Calculated properties

## sodium tetrafluoroantimonate (P2_1/c)
r2SCAN+rVV10 results
average electron effective mass: 1.30 m_0

## ScCmCl6 (C2)
r2SCAN+rVV10 results
average electron effective mass: 17.00 m_0

## LaCrSbO6 (Cc)
r2SCAN+U results
average electron effective mass: 17.00 m_0

## cadmium hydrazinium sulfate (P-1)
r2SCAN+rVV10 results
average electron effective mass: 0.80 m_0

## BaPbSe2 (Pmm2)
r2SCAN+rVV10 results
average electron effective mass: 0.28 m_0

## tricesium phosphate (Pnma)
r²SCAN results
average electron effective mass: 0.61 m_0

## TlCr3O8 (P-3)
r2SCAN+U results
average electron effective mass: 2.80 m_0

## BaTe4O9 (C2/c)
r²SCAN results
average electron effective mass: 2.00 m_0

## CsLiZrS3 (Cmcm)
r²SCAN results
average electron effective mass: 0.60 m_0

## Zn2VO4(OH) (Pnma)
r²SCAN results
average electron effective mass: 5.40 m_0

## K2B12F12·4H2O (P-1)
r²SCAN results
average electron effective mass: 0.81 m_0

## CsAgBeCl4 (P21/m)
r2SCAN+rVV10 results
average electron effective mass: 0.55 m_0

## Li3Mg2ReO6 (C2/m)
r²SCAN results
average electron effective mass: 8.00 m_0

## tetrafluoroammonium tetrafluoroborate (Pbcm)
r2SCAN+rVV10 results
average electron effective mass: 4.10 m_0

## MnHfV2O6 (P1)
r2SCAN+U results
average electron effective mass: 7.30 m_0

## LaAcIn2Se4 (P2/m)
r2SCAN+rVV10 results
average electron effective mass: 0.93 m_0